Calculated properties

C10H10O4Te2 in P-1, triclinic, external pressure of 0.5 GPa by r²SCAN+D4+SOC → reciprocal of the direction-averaged inverse hole effective mass 1.162 m0
Ba2SrZr2TiO9 in P-3m1, trigonal, using the Ba2SrZr2PbO9 cell parameters by mTASK (remark: doubtful) → reciprocal of the direction-averaged inverse hole effective mass 1.365 m0